Computed values

Q: What does derived from HSE06, and from the study of doping limits (r2SCAN+rVV10, against HSE06's band edges) give for ScSbTe3 (space group Pnma)?
A: The width of the Fermi-level window between the doping limits is 1.12 eV.

Q: What does r2SCAN give for the (111) RuZn6 surface (space group Fm-3m)?
A: The workfunction is 3.87 eV.

Q: What does r2SCAN+rVV10 give for the (110) RhAs3 surface (space group Im-3)?
A: The surface energy is 1.48 J/m².

Q: What does r2SCAN+rVV10 give for CrSb7As24Te48 (space group Cm)?
A: The V/N is 31.0 Å³/atom.

Q: What does r2SCAN give for AgAl5S8 (space group F-43m)?
A: The enthalpy of formation is -1.13 eV atom⁻¹.

Task: estimate the HSE06 result for In3SiCN3 (space group Pm).
Answer: magnetic moment per atom 0.00 μ_B/atom

Q: What does r2SCAN+rVV10 give for the (010) surface of KTa2S4 (space group Imm2)?
A: The workfunction is 0.83 eV.

Task: estimate the r2SCAN result for the (0001) surface of Bi2InTe4 (space group R-3m).
Answer: ΔE_ads of undissociated H2O at the r²SCAN level -0.09 eV

Q: What does r2SCAN+U give for CaCrF5 (space group C2/c)?
A: The enthalpy of formation is -3.56 eV atom⁻¹.

Task: estimate the r2SCAN+U result for SnW12Mo11O48 (space group Cmmm).
Answer: shear modulus 99 GPa and Young's modulus 261 GPa

Task: estimate the HSE06 with spin-orbit coupling where it matters, at 300 K result for orthorhombic perovskite LaGaO3.
Answer: density of states effective mass for electrons mde with the HSE06 hybrid functional 0.47 m_0

Task: estimate the r2SCAN result for Ra3Se2O9 (space group P63/mmc).
Answer: enthalpy of formation -1.83 eV atom⁻¹

Q: What does r2SCAN give for the (116) TaNi2Al5 surface (space group I4/mmm) (spin polarization neglected)?
A: The workfunction is 4.40 eV.

Q: What does r2SCAN give for TbTa2Os2 (space group I4/mmm) (remark: 4f moments left out)?
A: The magnetic moment per atom is 0.00 μ_B/atom.

Task: estimate the r2SCAN result for VFe14Ga (space group Cmmm).
Answer: calculated density 7.86 g/cm3, decomposition energy ΔEd (compound minus competing phases) 11 meV per atom, cohesive energy Ec 4.61 eV atom⁻¹ and DOS at EF 0.47 per eV per atom

Task: estimate the r2SCAN result for Sr8Pa3IrF44 (space group P1).
Answer: V/N 15.7 Å³/atom

Q: What does r2SCAN give for the (100) W2CuAl5 surface (space group P4/mmm)?
A: The surface energy is 2.24 J/m².

Q: What does r2SCAN give for the (021) Nb2O5 surface (space group Cmcm)?
A: The surface energy is 0.47 J/m².

Q: What does r2SCAN+rVV10 give for Bi2GeTe4 (space group R-3m)?
A: The enthalpy of formation is -0.20 eV atom⁻¹.
Experiment gives Bi2GeTe4 (R-3m) a formation enthalpy of -114 kJ/mol.

Q: What does r2SCAN+rVV10 give for Sc2GeSe4 (space group Fd-3m)?
A: The enthalpy of formation is -1.39 eV atom⁻¹.

Task: estimate the r2SCAN result for zinc-blende ZnO.
Answer: r2SCAN electronic dielectric constant 4.53
As measured, ZnO (P63mc) has an electronic permittivity of 3.7.

Task: estimate the r2SCAN result for La3AlGe (space group Fmmm).
Answer: enthalpy of formation -0.60 eV atom⁻¹

Task: estimate the r2SCAN result for the (010) surface of CuTaO3 (space group C2/m).
Answer: surface energy 0.95 J/m²

Task: estimate the r2SCAN result for Pd5AgTe (space group P4/mmm).
Answer: magnetic moment per atom 0.00 μ_B/atom

Q: What does HSE06 give for AgZnGaS3 (space group Cm)?
A: The magnetic moment per atom is 0.00 μ_B/atom.

Task: estimate the r2SCAN result for the neutral O vacancy (VO) in Sc2Ge2O7 (space group Fd-3m) (under oxygen-rich conditions).
Answer: formation enthalpy 4.66 eV

Q: What does PBEsol give for Nb2GaC MAX phase?
A: The V/N is 14.2 Å³/atom.

Task: estimate the r2SCAN result for La2MoN3 (space group Immm).
Answer: calculated density 7.26 g/cm3, decomposition energy ΔEd (compound minus competing phases) 37 meV per atom, cohesive energy Ec 5.91 eV atom⁻¹ and DOS at EF 0.45 per eV per atom

Task: estimate the r2SCAN+rVV10 result for Ba2H2S (space group P-3m1).
Answer: magnetic moment per atom 0.00 μ_B/atom

Q: What does r2SCAN+rVV10 give for BiAuTe (space group C2/m)?
A: The shear modulus is 17 GPa and the Young's modulus is 43 GPa.

Task: estimate the r2SCAN result for the (100) InAl2P3 surface (space group Imm2).
Answer: E_vac − E_VBM 5.82 eV

Q: What does r2SCAN give for the (100) PrNi2Bi2 surface (space group P4/nmm) (spin polarization neglected)?
A: The workfunction is 3.93 eV.